Q: What does r²SCAN give for LiSr2Be(B2O5)(BO3) (No. 14)?
A: The magnitude of C_Q(Be) is 0.134 MHz and the highest zero-field quadrupole resonance frequency of the Be nuclei is 0.075 MHz.

Q: What does r²SCAN give for SrGa2Sn2 (No. 139)?
A: The magnitude of C_Q(Ga) is 22.8 MHz, the highest zero-field quadrupole resonance frequency of the Ga nuclei is 11.4 MHz, the V_zz(Sn) is -16.9 ×10²¹ V/m² and the EFG asymmetry (Sn) is 0.00.

Q: What does r²SCAN give for LaPdAgAl2 (No. 129)?
A: The magnitude of C_Q(Pd) is 46.0 MHz, the highest zero-field quadrupole resonance frequency of the Pd nuclei is 13.8 MHz, the V_zz(Ag) is 1.40 ×10²¹ V/m² and the EFG asymmetry (Ag) is 0.00.

Task: estimate the r²SCAN+rVV10 result for Ce3Pd3Bi4 (No. 220).
Answer: magnitude of C_Q(Bi) 306 MHz and highest zero-field quadrupole resonance frequency of the Bi nuclei 51.0 MHz

Task: estimate the r²SCAN result for CsLaMo2O8 (No. 164).
Answer: magnitude of C_Q(La) 50.2 MHz, highest zero-field quadrupole resonance frequency of the La nuclei 10.8 MHz, V_zz(Mo) 0.72 ×10²¹ V/m², EFG asymmetry (Mo) 0.00, magnitude of C_Q(Mo) 0.382 MHz and highest zero-field quadrupole resonance frequency of the Mo nuclei 0.115 MHz

Q: What does r²SCAN give for Hf2VAl3 (No. 194)?
A: The magnitude of C_Q(V) is 2.81 MHz, the highest zero-field quadrupole resonance frequency of the V nuclei is 0.603 MHz, the V_zz(Al) is -1.61 ×10²¹ V/m², the EFG asymmetry (Al) is 0.53, the magnitude of C_Q(Al) is 5.70 MHz and the highest zero-field quadrupole resonance frequency of the Al nuclei is 1.63 MHz.

Task: estimate the r²SCAN result for NaBe2GaF8 (No. 12).
Answer: magnitude of C_Q(Be) 0.617 MHz, highest zero-field quadrupole resonance frequency of the Be nuclei 0.309 MHz, V_zz(Ga) -2.28 ×10²¹ V/m², EFG asymmetry (Ga) 0.00, magnitude of C_Q(Ga) 9.42 MHz and highest zero-field quadrupole resonance frequency of the Ga nuclei 4.71 MHz

Task: estimate the r²SCAN+rVV10 result for C14H16N2O2S4 (No. 14).
Answer: magnitude of C_Q(N) 2.51 MHz and highest zero-field quadrupole resonance frequency of the N nuclei 2.11 MHz

Q: What does r²SCAN+rVV10 give for CuC5NH3I4 (No. 2)?
A: The magnitude of C_Q(N) is 3.25 MHz and the highest zero-field quadrupole resonance frequency of the N nuclei is 2.61 MHz.

Q: What does r²SCAN give for CeGa2Al2 (I4/mmm)?
A: The magnitude of C_Q(Al) is 4.35 MHz and the highest zero-field quadrupole resonance frequency of the Al nuclei is 1.31 MHz.

Q: What does r²SCAN give for Zr2InN (No. 166)?
A: The magnitude of C_Q(In) is 497 MHz, the highest zero-field quadrupole resonance frequency of the In nuclei is 82.8 MHz, the V_zz(N) is -0.05 ×10²¹ V/m², the EFG asymmetry (N) is 0.00, the magnitude of C_Q(N) is 0.023 MHz and the highest zero-field quadrupole resonance frequency of the N nuclei is 0.017 MHz.

Q: What does r²SCAN give for tetragonal NiZn?
A: The magnitude of C_Q(Zn) is 3.86 MHz and the highest zero-field quadrupole resonance frequency of the Zn nuclei is 1.16 MHz.

Q: What does r²SCAN give for NbRu2Au (No. 123)?
A: The magnitude of C_Q(Ru) is 40.3 MHz and the highest zero-field quadrupole resonance frequency of the Ru nuclei is 11.6 MHz.

Q: What does r²SCAN give for MnPd3Cu (No. 15)?
A: The magnitude of C_Q(Cu) is 9.96 MHz and the highest zero-field quadrupole resonance frequency of the Cu nuclei is 4.99 MHz.

Task: estimate the r²SCAN result for Sc5Bi2Sb2 (No. 64).
Answer: magnitude of C_Q(Sb) 62.2 MHz and highest zero-field quadrupole resonance frequency of the Sb nuclei 18.6 MHz

Task: estimate the r²SCAN result for Sc4MgZnGa2 (R-3m).
Answer: magnitude of C_Q(Zn) 3.38 MHz, highest zero-field quadrupole resonance frequency of the Zn nuclei 1.01 MHz, V_zz(Ga) 0.57 ×10²¹ V/m², EFG asymmetry (Ga) 0.00, magnitude of C_Q(Ga) 2.37 MHz and highest zero-field quadrupole resonance frequency of the Ga nuclei 1.18 MHz

Q: What does r²SCAN+rVV10 give for RbThS2F (No. 11)?
A: The magnitude of C_Q(Th) is 1458 MHz, the highest zero-field quadrupole resonance frequency of the Th nuclei is 428 MHz, the V_zz(F) is 1.05 ×10²¹ V/m² and the EFG asymmetry (F) is 0.61.

Task: estimate the r²SCAN+rVV10 result for C17H12BrCl4NO2 (No. 4).
Answer: magnitude of C_Q(Br) 556 MHz and highest zero-field quadrupole resonance frequency of the Br nuclei 279 MHz

Task: estimate the r²SCAN+U result for BaNiF4 (Cmc21).
Answer: magnitude of C_Q(Ni) 16.0 MHz and highest zero-field quadrupole resonance frequency of the Ni nuclei 8.14 MHz

Task: estimate the r²SCAN result for Fe5CoGa2 (No. 55).
Answer: magnitude of C_Q(Ga) 2.16 MHz and highest zero-field quadrupole resonance frequency of the Ga nuclei 1.08 MHz

Q: What does r²SCAN+rVV10 give for InGaBr3 (No. 14)?
A: The magnitude of C_Q(Ga) is 37.9 MHz and the highest zero-field quadrupole resonance frequency of the Ga nuclei is 19.0 MHz.

Task: estimate the r²SCAN+U result for Ra2LaCu2CoO7 (No. 47).
Answer: magnitude of C_Q(Co) 126 MHz and highest zero-field quadrupole resonance frequency of the Co nuclei 26.4 MHz

Q: What does r²SCAN give for BaSr2O3 (No. 71)?
A: The magnitude of C_Q(Sr) is 17.5 MHz and the highest zero-field quadrupole resonance frequency of the Sr nuclei is 2.71 MHz.

Task: estimate the r²SCAN result for Sr2MnRh4As3 (No. 115).
Answer: magnitude of C_Q(Mn) 16.6 MHz and highest zero-field quadrupole resonance frequency of the Mn nuclei 4.99 MHz

Q: What does r²SCAN give for LiCuCdF6 (No. 163)?
A: The magnitude of C_Q(Cu) is 0.169 MHz, the highest zero-field quadrupole resonance frequency of the Cu nuclei is 0.085 MHz, the V_zz(Cd) is -1.74 ×10²¹ V/m², the EFG asymmetry (Cd) is 0.00, the V_zz(F) is 12.9 ×10²¹ V/m² and the EFG asymmetry (F) is 0.45.

Task: estimate the r²SCAN result for KCuO (No. 139).
Answer: magnitude of C_Q(Cu) 48.5 MHz, highest zero-field quadrupole resonance frequency of the Cu nuclei 24.3 MHz, V_zz(O) -5.81 ×10²¹ V/m², EFG asymmetry (O) 0.16, magnitude of C_Q(O) 3.59 MHz and highest zero-field quadrupole resonance frequency of the O nuclei 1.07 MHz

Q: What does r²SCAN give for Na2BiCrSe4 (No. 10)?
A: The magnitude of C_Q(Cr) is 2.80 MHz and the highest zero-field quadrupole resonance frequency of the Cr nuclei is 1.60 MHz.

Q: What does r²SCAN+rVV10 give for CaScSb (No. 129)?
A: The magnitude of C_Q(Sc) is 8.09 MHz, the highest zero-field quadrupole resonance frequency of the Sc nuclei is 1.59 MHz, the V_zz(Sb) is 4.24 ×10²¹ V/m², the EFG asymmetry (Sb) is 0.28, the magnitude of C_Q(Sb) is 55.7 MHz and the highest zero-field quadrupole resonance frequency of the Sb nuclei is 16.5 MHz.

Q: What does r²SCAN give for Sc2TiRu2 (No. 65)?
A: The magnitude of C_Q(Ti) is 6.27 MHz, the highest zero-field quadrupole resonance frequency of the Ti nuclei is 1.34 MHz, the V_zz(Ru) is 3.76 ×10²¹ V/m², the EFG asymmetry (Ru) is 0.35, the magnitude of C_Q(Ru) is 41.8 MHz and the highest zero-field quadrupole resonance frequency of the Ru nuclei is 12.3 MHz.

Task: estimate the r²SCAN+rVV10 result for ZrTaSe4 (C2/m).
Answer: magnitude of C_Q(Ta) 1108 MHz and highest zero-field quadrupole resonance frequency of the Ta nuclei 233 MHz

Task: estimate the r²SCAN+U+rVV10 result for Ca3MnBr2Cl6 (No. 12).
Answer: magnitude of C_Q(Br) 67.9 MHz and highest zero-field quadrupole resonance frequency of the Br nuclei 38.8 MHz

Q: What does r²SCAN give for Sc2MnNiGa4 (No. 38)?
A: The magnitude of C_Q(Ni) is 13.0 MHz and the highest zero-field quadrupole resonance frequency of the Ni nuclei is 6.98 MHz.